RPBE//rev-vdW-DF2 gives an adlayer of CO on Al-terminated D023-ZrAl3(110) (slab area 1.47 × 10⁻¹⁴ cm² per cell) (remark: not checked against measurements) an E_ads per adsorbate at 0.7 nm⁻² (average, negative = bound) of -0.66 eV, an E_ads per adsorbate at 2.0 nm⁻² (average, negative = bound) of -0.63 eV, an E_ads per adsorbate at 4.1 nm⁻² (average, negative = bound) of -0.49 eV, an E_ads per adsorbate at 6.1 nm⁻² (average, negative = bound) of -0.45 eV, an E_ads per adsorbate at 8.2 nm⁻² (average, negative = bound) of -0.42 eV and an E_ads per adsorbate at 10.2 nm⁻² (average, negative = bound) of -0.37 eV.

optB88-vdW//rev-vdW-DF2 predicts that an adlayer of cod on Al/Cu-terminated θ-CuAl2(101) (1.41 nm² cell, cod: 1,5-cyclooctadiene) (remark: not checked against measurements) has an E_ads per adsorbate at 0.7 nm⁻² (average, negative = bound) of -0.62 eV, an E_ads per adsorbate at 1.4 nm⁻² (average, negative = bound) of -0.71 eV, an E_ads per adsorbate at 2.1 nm⁻² (average, negative = bound) of -0.76 eV, an E_ads per adsorbate at 2.8 nm⁻² (average, negative = bound) of -0.80 eV and an E_ads per adsorbate at 3.6 nm⁻² (average, negative = bound) of -0.56 eV.

r²SCAN+rVV10//rev-vdW-DF2 gives cyclohexa-1,3-diene on the Rh(100) surface (1.82 nm² cell, chd: 1,3-cyclohexadiene) (remark: not checked against measurements; a forced packing, past saturation) an E_ads per adsorbate at 3.3 nm⁻² (average, negative = bound) of -2.00 eV.

RPBE//rev-vdW-DF2 gives cyclohexa-1,3-diene on the Ir(100) surface (1.86 nm² cell, chd: 1,3-cyclohexadiene) (remark: not checked against measurements) an E_ads per adsorbate at 0.5 nm⁻² (average, negative = bound) of -1.40 eV, an E_ads per adsorbate at 1.1 nm⁻² (average, negative = bound) of -1.35 eV, an E_ads per adsorbate at 1.6 nm⁻² (average, negative = bound) of -1.29 eV, an E_ads per adsorbate at 2.1 nm⁻² (average, negative = bound) of -1.23 eV and an E_ads per adsorbate at 2.7 nm⁻² (average, negative = bound) of -1.05 eV.

optB88-vdW//rev-vdW-DF2 predicts that an Al/Cu-terminated η2-CuAl(001) slab (axes b < c < a) with adsorbed CO (slab area 1.23 × 10⁻¹⁴ cm² per cell) (remark: not checked against measurements) has an E_ads per adsorbate at 0.8 nm⁻² (average, negative = bound) of -0.80 eV, an E_ads per adsorbate at 4.1 nm⁻² (average, negative = bound) of -0.73 eV, an E_ads per adsorbate at 5.7 nm⁻² (average, negative = bound) of -0.71 eV, an E_ads per adsorbate at 8.1 nm⁻² (average, negative = bound) of -0.72 eV, an E_ads per adsorbate at 9.7 nm⁻² (average, negative = bound) of -0.74 eV and an E_ads per adsorbate at 12.2 nm⁻² (average, negative = bound) of -0.63 eV.